DFT results

## the gas-phase dissociative ionization e⁻ + RhCp(CO)(NMe3) → RhCp(CO) + NMe3⁺ + 2 e⁻
r²SCAN-D4//ωB97X-D3(BJ) results
remark: not checked against measurements; a ground state's spin is unsure
thermodynamic energy threshold E_thr at 0 K: 8.97 eV

## gas-phase dissociative ionization e⁻ + Ge(iPr)Cl3 → Ge(iPr)Cl2 + Cl⁺ + 2 e⁻
B2GP-PLYP-D3(BJ)//ωB97X-D3(BJ) results
remark: not checked against measurements
thermodynamic energy threshold E_thr at 0 K: 16.89 eV

## H⁻ formation from gaseous InH3(PH3) by electron-induced ion-pair dissociation, leaving InH2(PH3)⁺
PBE0-D3(BJ)//ωB97X-D3(BJ) results
remark: not checked against measurements
thermodynamic energy threshold E_thr at 0 K: 8.22 eV

## the gas-phase dissociative electron attachment e⁻ + Rh(acac) → Rh + acac⁻, acac: acetylacetonato
PBE0-D3(BJ)//ωB97X-D3(BJ) results
remark: not checked against measurements; a ground state's spin is unsure; an atom's spin-orbit lowering may be too small
thermodynamic energy threshold E_thr at 0 K: 0.53 eV

## the gas-phase ion-pair formation e⁻ + RhCl2(NH2) → RhCl(NH2)⁺ + Cl⁻ + e⁻
ωB97M-V//ωB97X-D3(BJ) results
remark: not checked against measurements; a ground state's spin is unsure
thermodynamic energy threshold E_thr at 0 K: 7.86 eV

## dissociative electron ionisation of an isolated CF3CHF molecule into C2HF3⁺, atomic fluorine and 2 outgoing electrons, parent molecule: 1,2,2,2-tetrafluoroethyl radical
PBE0-D3(BJ)//ωB97X-D3(BJ) results
remark: not checked against measurements
thermodynamic energy threshold E_thr at 0 K: 12.70 eV

## production of NH2⁻ plus HfF2 by dissociative attachment of a free electron to vapor-phase HfF2(NH2)
B2GP-PLYP-D3(BJ)//ωB97X-D3(BJ) results
remark: not checked against measurements; the spin-orbit correction may lower a closed shell slightly too much
thermodynamic energy threshold E_thr at 0 K: 3.77 eV

## the gas-phase ion-pair formation e⁻ + ZnF(OH) → Zn(OH)⁺ + F⁻ + e⁻
B2GP-PLYP-D3(BJ)//ωB97X-D3(BJ) results
remark: not checked against measurements
thermodynamic energy threshold E_thr at 0 K: 10.52 eV

## gas-phase dissociative ionization e⁻ + MoCp2(NH2) → MoCp(NH2) + Cp⁺ + 2 e⁻
r²SCAN-D4//ωB97X-D3(BJ) results
remark: not checked against measurements
thermodynamic energy threshold E_thr at 0 K: 11.54 eV

## gas-phase dissociative electron attachment e⁻ + AsMe2(SMe) → AsMe(SMe)⁻ + CH3
CCSD(T)//ωB97X-D3(BJ) results
remark: not checked against measurements
thermodynamic energy threshold E_thr at 0 K: 1.37 eV

## gas-phase dissociative ionization e⁻ + GeMe(OMe) → GeMe + OCH3⁺ (rearranged) + 2 e⁻
r²SCAN-D4//ωB97X-D3(BJ) results
remark: not checked against measurements
thermodynamic energy threshold E_thr at 0 K: 11.15 eV

## electron-impact dissociative attachment of InF2I gas forming InFI and F⁻
CCSD(T)//ωB97X-D3(BJ) results
remark: not checked against measurements
thermodynamic energy threshold E_thr at 0 K: 1.13 eV

## F⁻ formation from gaseous SrF2 by electron-induced ion-pair dissociation, leaving SrF⁺
B2GP-PLYP-D3(BJ)//ωB97X-D3(BJ) results
remark: not checked against measurements
thermodynamic energy threshold E_thr at 0 K: 7.90 eV

## the gas-phase dissociative electron attachment e⁻ + Ru(allyl)I(CO) → RuI(CO)⁻ + allyl
B2GP-PLYP-D3(BJ)//ωB97X-D3(BJ) results
remark: not checked against measurements
thermodynamic energy threshold E_thr at 0 K: 0.92 eV

## the gas-phase dissociative ionization e⁻ + SiH3O → SiH3 + O⁺ + 2 e⁻, parent molecule: siloxy radical
ωB97M-V//ωB97X-D3(BJ) results
remark: not checked against measurements; unsure, as CCSD(T) disagrees
thermodynamic energy threshold E_thr at 0 K: 18.44 eV

## gas-phase dissociative electron attachment e⁻ + Ni(CO)2(py) → Ni(CO)(py)⁻ + CO, py: pyridine
r²SCAN-D4//ωB97X-D3(BJ) results
remark: not checked against measurements; the double hybrid and the other functionals disagree
thermodynamic energy threshold E_thr at 0 K: 0.77 eV